rhombohedral ordered CdSe0.5S0.5 (space group R3m, #160), temperature: 300 / r2SCAN meta-GGA / lattice thermal conductivity along the most conductive direction at 300 K (BTE, r2SCAN) 7.67 W/m-K / isotopically pure average lattice thermal conductivity at 300 K (r2SCAN, BTE) 7.85 W/m-K / τ_4ph⁻¹/τ_tot⁻¹ for heat-carrying modes (r2SCAN-BTE, T = 300 K) 37.8 % / thermal-conductivity-weighted median phonon mean free path at 300 K from r2SCAN BTE calculations 167.3 nm / lattice thermal conductivity along the a axis at 300 K from the Boltzmann transport equation with r2SCAN 7.67 W/m-K / lattice thermal cond. κ_latt ∥ b (T = 300 K, r2SCAN, Boltzmann eq.) 7.67 W/m-K
CdAlSbTe (space group Pmn21), temperature: 300 / r²SCAN+rVV10 / lattice thermal conductivity along the most conductive direction at 300 K (BTE, r2SCAN) 6.56 W/m-K / isotopically pure average lattice thermal conductivity at 300 K (r2SCAN, BTE) 5.30 W/m-K / τ_4ph⁻¹/τ_tot⁻¹ for heat-carrying modes (r2SCAN-BTE, T = 300 K) 17.7 % / thermal-conductivity-weighted median phonon mean free path at 300 K from r2SCAN BTE calculations 155.9 nm / lattice thermal conductivity along the a axis at 300 K from the Boltzmann transport equation with r2SCAN 6.56 W/m-K / lattice thermal cond. κ_latt ∥ b (T = 300 K, r2SCAN, Boltzmann eq.) 4.07 W/m-K
ZB indium(III) phosphide / r²SCAN+rVV10 / lattice thermal conductivity along the most conductive direction at 300 K (BTE, r2SCAN) 70.79 W/m-K
Ag2InGaO4 (space group P-3m1) / r2SCAN meta-GGA / lattice thermal conductivity along the most conductive direction at 300 K (BTE, r2SCAN) 17.65 W/m-K
Na4Ge2Te5 (space group P-1) / r2SCAN meta-GGA / lattice thermal conductivity along the most conductive direction at 300 K (BTE, r2SCAN) 0.60 W/m-K
tetragonal ordered Mg0.5Hg0.5Te (space group I-42d, #122), temperature: 300 / r²SCAN+rVV10 / lattice thermal conductivity along the most conductive direction at 300 K (BTE, r2SCAN) 0.73 W/m-K / isotopically pure average lattice thermal conductivity at 300 K (r2SCAN, BTE) 0.72 W/m-K / τ_4ph⁻¹/τ_tot⁻¹ for heat-carrying modes (r2SCAN-BTE, T = 300 K) 33.5 % / thermal-conductivity-weighted median phonon mean free path at 300 K from r2SCAN BTE calculations 32.7 nm / lattice thermal conductivity along the a axis at 300 K from the Boltzmann transport equation with r2SCAN 0.71 W/m-K / lattice thermal cond. κ_latt ∥ b (T = 300 K, r2SCAN, Boltzmann eq.) 0.71 W/m-K
cubic Si3As4 (space group P-43m, #215) / r²SCAN+rVV10 / lattice thermal conductivity along the most conductive direction at 300 K (BTE, r2SCAN) 20.46 W/m-K
CsGaS2-mC16 (space group C2/c) / r²SCAN+rVV10 / lattice thermal conductivity along the most conductive direction at 300 K (BTE, r2SCAN) 3.82 W/m-K
tetragonal Li2HgGeO4 (space group I-42m, #121) / r²SCAN+rVV10 / lattice thermal conductivity along the most conductive direction at 300 K (BTE, r2SCAN) 4.60 W/m-K
ErVO4 (space group I41/amd) / r2SCAN meta-GGA / lattice thermal conductivity along the most conductive direction at 300 K (BTE, r2SCAN) 8.98 W/m-K / increase in κ_L from natural abundance to isotopically pure at 300 K in r2SCAN 0.3 %
ZnGa2GeN4 (space group I-42m) / r2SCAN meta-GGA / lattice thermal conductivity along the most conductive direction at 300 K (BTE, r2SCAN) 88.61 W/m-K
Sc2MoO6 (space group P42/mnm) / r2SCAN meta-GGA / lattice thermal conductivity along the most conductive direction at 300 K (BTE, r2SCAN) 7.22 W/m-K
triclinic Hf3SnO8 (space group P1, #1), temperature: 300, grain: 1 / r2SCAN meta-GGA / lattice thermal conductivity along the most conductive direction at 300 K (BTE, r2SCAN) 7.65 W/m-K / isotopically pure average lattice thermal conductivity at 300 K (r2SCAN, BTE) 6.91 W/m-K / τ_4ph⁻¹/τ_tot⁻¹ for heat-carrying modes (r2SCAN-BTE, T = 300 K) 4.5 % / thermal-conductivity-weighted median phonon mean free path at 300 K from r2SCAN BTE calculations 44.7 nm / lattice thermal conductivity along the a axis at 300 K from the Boltzmann transport equation with r2SCAN 7.40 W/m-K / lattice thermal cond. κ_latt ∥ b (T = 300 K, r2SCAN, Boltzmann eq.) 7.36 W/m-K
tetragonal Sr3ZnON2 (space group P4/mmm, #123) / r2SCAN meta-GGA / lattice thermal conductivity along the most conductive direction at 300 K (BTE, r2SCAN) 5.60 W/m-K
CaLu2O4 (space group Cmcm) / r2SCAN meta-GGA / lattice thermal conductivity along the most conductive direction at 300 K (BTE, r2SCAN) 10.05 W/m-K
rhombohedral BiSbTe3 (space group R3m, #160) / r²SCAN+rVV10 / lattice thermal conductivity along the most conductive direction at 300 K (BTE, r2SCAN) 1.84 W/m-K
orthorhombic strontium stannate (space group Pnma, #62) / r2SCAN meta-GGA / lattice thermal conductivity along the most conductive direction at 300 K (BTE, r2SCAN) 5.03 W/m-K
monoclinic YGa3N4 (space group Cm, #8) / r2SCAN meta-GGA / lattice thermal conductivity along the most conductive direction at 300 K (BTE, r2SCAN) 35.36 W/m-K
tetragonal Ga2SiSe (space group I-42d, #122) / r2SCAN meta-GGA / lattice thermal conductivity along the most conductive direction at 300 K (BTE, r2SCAN) 11.78 W/m-K
orthorhombic Mg2GaAsN4 (space group Pmn21, #31) / r2SCAN meta-GGA / lattice thermal conductivity along the most conductive direction at 300 K (BTE, r2SCAN) 66.68 W/m-K
MgScAlO4 (space group R3m) / r2SCAN meta-GGA / lattice thermal conductivity along the most conductive direction at 300 K (BTE, r2SCAN) 25.94 W/m-K
monoclinic ordered ZnSn0.5Si0.5N2 (space group Pc, #7), temperature: 300 / r2SCAN meta-GGA / lattice thermal conductivity along the most conductive direction at 300 K (BTE, r2SCAN) 36.89 W/m-K / isotopically pure average lattice thermal conductivity at 300 K (r2SCAN, BTE) 36.93 W/m-K / τ_4ph⁻¹/τ_tot⁻¹ for heat-carrying modes (r2SCAN-BTE, T = 300 K) 3.8 % / thermal-conductivity-weighted median phonon mean free path at 300 K from r2SCAN BTE calculations 431.3 nm / lattice thermal conductivity along the a axis at 300 K from the Boltzmann transport equation with r2SCAN 34.24 W/m-K / lattice thermal cond. κ_latt ∥ b (T = 300 K, r2SCAN, Boltzmann eq.) 34.01 W/m-K
Cu3TaTe4 (space group P-43m) / r2SCAN meta-GGA / lattice thermal conductivity along the most conductive direction at 300 K (BTE, r2SCAN) 4.37 W/m-K
cubic RhSbTe (space group P213, #198) / r2SCAN meta-GGA / lattice thermal conductivity along the most conductive direction at 300 K (BTE, r2SCAN) 16.22 W/m-K